Computed values

| Crystal | System | Method | Remark | Thermochemical threshold energy at 0 K [eV] |
|---|---|---|---|---|
| gas-phase electron-impact dissociative ionization VBr2 + e⁻ → Br⁺ + VBr + 2e⁻ | - | CCSD(T)//ωB97X-D3(BJ) | not checked against measurements | 15.95 |
| ion-pair production in the gas phase (e + CH3CCl3 → CH3CCl2⁺ + Cl⁻ + e) | parent molecule: 1,1,1-trichloroethane | r2SCAN-D4//ωB97X-D3(BJ) | not checked against measurements | 7.03 |